DFT results

| Compound | Space group | System | Theory | Remark | Result |
|---|---|---|---|---|---|
| InCdBr3(001) | Pnma | 15.1-Å-thick slab | LDA | - | conduction band minimum below the vacuum level 3.9 eV |
| SnAsTe3 | R3m | 2D form, 2L | r2SCAN+rVV10 | - | mean nearest-neighbour (NN) spacing 2.904 angstrom; z_max − z_min of the atomic positions 17.36 angstrom; average interlayer spacing 10.23 angstrom |
| Ag12InAl3 | P4/mmm | - | PBEsol | doubtful | average DOS within approximately ±0.4 eV of the Fermi level 0.318 states/eV per atom |
| Au5Cu3 | Cmmm | - | PBEsol | - | average DOS within approximately ±0.4 eV of the Fermi level 0.287 states/eV per atom |